Simulation summary

RPBE//rev-vdW-DF2 predicts that (CH₃)₂NNH₂* → CH₃N(CH₂)NH₂* + H* on Ru(0001) precovered with 9.8 O/nm² (in-plane cell area 1.02 nm²) (remark: any barrier to entering the layer is left out) has a transition-state energy referenced to the vapour-phase reactant of 0.64 eV.
r2SCAN+rVV10//rev-vdW-DF2 predicts that the dissociation of adsorbed CH₃OH into adsorbed CH₃O and H on PF₃-precovered Ir(111) (2.9 PF₃ per nm²) (in-plane cell area 1.03 nm²) (remark: the same calculation in rev-vdW-DF2 missed its lab check on clean surfaces' barriers; any barrier to entering the layer is left out) has a transition-state energy referenced to the vapour-phase reactant of -0.12 eV.
r2SCAN+rVV10//rev-vdW-DF2 gives the reaction Rh(acac)(cod)* → Rh(cyclo[CH2CH2CHCHCH2CHCHCH])(acac)* + H* on Rh(111) precovered with 11.4 Al per nm² (1.57 nm² cell, acac: acetylacetonate, cod: 1,5-cyclooctadiene) (remark: the same calculation in rev-vdW-DF2 missed its lab check on clean surfaces' barriers; the layer has a lower arrangement that the search missed; the search may have missed a lower arrangement of the layer; the slab's lower magnetic state isn't used) a transition-state energy referenced to the vapour-phase reactant of -3.10 eV.
rev-vdW-DF2 gives the reaction CH3CH2I* → C2H5* + I* on Mo(110) precovered with 2.3 (EtCp) per nm² (1.75 nm² cell) (remark: this method missed its lab check on clean surfaces' barriers; the barrier may be too high, as the path starts above the reactants' lowest state; the barrier may be too low, as DFT didn't follow the whole path; any barrier to entering the layer is left out) a transition-state energy referenced to the vapour-phase reactant of -0.38 eV.